Computed values

When PtCu (space group No. 99) is calculated with PET-OMat-S (machine-learned potential), the volume is 13.8 Å³ per atom. We ran hybrid DFT (HSE06) on NiCu (space group No. 51) and found that its volume is 11.2 Å³ per atom.